Simulation summary

Compound, Symmetry, Case, Method, Result
Cd5SeTe4, "I4/mmm, tetragonal", -, PBE, DOS within ~0.2 eV of E_F 0.405 states/eV per atom
SnGeSi4O12, "C2, monoclinic", under biaxial strain of +1% in the (001) plane, HSE06@PBE, calculated E_g 5.50 eV
Ba2Pt5Pd5, "Cmmm, orthorhombic", under biaxial strain of -1.5% in the (001) plane, PET-OMat-S (machine-learned potential), V/N 19.4 Å³/atom
LaYAl2O6, "R32, rhombohedral", under biaxial strain of -0.8% in the (0001) plane, MACE-MPA-0 (machine-learned potential), E(ε) − E(0) 1.967 meV/atom; direction-averaged in-plane stress σ_ip (positive for tension) -3.656 GPa